Computed values

We ran r²SCAN on MgH2Se2O6 (P2_1/c) and found that its average static dielectric constant is 5.8, its average polar optical phonon (POP) energy is 70 meV and its average phonon energy is 75 meV.